Computed values

Q: What does r²SCAN+rVV10 give for a single Hf adatom at a close-packed step of Cu(100) (remark: this method missed its lab check on metal adatoms; the adatom is metastable, as it's lower once it enters or rearranges the surface)?
A: The adsorption energy at the step's foot, from the free atom (negative if bound) is -5.648 eV.

Task: estimate the DFT (PBEsol) result for a single W adatom at a B step (with a triangular microfacet) of Pd(111) (remark: the same calculation in r2SCAN+rVV10 missed its lab check on metal adatoms; the adatom is metastable, as it's lower once it enters or rearranges the surface; the program warned about an electronic state).
Answer: adsorption energy at the step's foot, from the free atom (negative if bound) -7.972 eV